Task: estimate the DFT (r2SCAN) result for Y7RuO12 (P1) (middle pair).
Answer: minimum Ru–Ru separation 3.865 Å